DFT results

Calculations on a neutral Cu vacancy defect (11-fold site) in Cu3In2 [P-3m1] (cell size N_atoms = 45) with GGA-PBEsol yield an electronic density of states near the Fermi level (within about 0.4 eV) of 0.235 states/eV per atom.
With r²SCAN, we obtain for NiCo3Al4 [Cmmm] an electronic density of states near the Fermi level (within about 0.4 eV) of 0.535 states/eV per atom.